First-principles data

When ZnY4Se7 [Cm, No. 8] is calculated with PET-OMat-S (machine-learned potential), the cell volume per atom is 25.1 Å³ per atom. We ran DFT-r2SCAN on BaRuIrGe2 [F222, No. 22] and found that its cell volume per atom is 21.1 Å³ per atom. We ran BEEF-vdW on Mg2RhIn3 [R-3m, No. 166] and found that its cell volume per atom is 22.3 Å³ per atom. We ran PBEsol+D3 on AuAlSeTe [I212121, No. 24] and found that its cell volume per atom is 25.9 Å³ per atom.